With HSE06-D3(BJ) on r2SCAN+rVV10 geometries, we obtain for monolayer Bi₂Se₃ on monolayer InSe in antiparallel AbbA AcBaC stacking (bottom-up stacking notation, uppercase anions, strained into a commensurate 1×1 cell) (remark: not checked against measurements; sensitive to the layer spacing, which this method didn't relax) an energy relative to AbbA BaCbA stacking of 138.59 meV per unit cell.